Calculated properties

HSE06 on r2SCAN geometries predicts that Si_C at the C core of the 90° Shockley partial dislocation in silicon carbide [F-43m] (Burgers vector 1/6⟨112⟩, line along ⟨110⟩, glide plane (111), core structure: glide set, with the double-period reconstruction, one defect per 12.3 Å of line) (remark: the same calculation in r2SCAN missed its lab check in Si) has a segregation energy to the dislocation for charge state 0, sign chosen so that positive means attraction of 3.08 eV and a segregation energy to the dislocation for charge state +1, sign chosen so that positive means attraction of 3.54 eV.